amorphous InGaZnO4 (cooled at 270 K/ps), Zn atom (bonded to 4 O at 1.92 to 2.13 Å), defect-free, quenched sample 3
functional: r2SCAN
remark: such values missed their lab check; a learned potential made the glass
quadrupole coupling C_Q of ⁶⁷Zn: 28.1 MHz
field-gradient asymmetry η: 0.86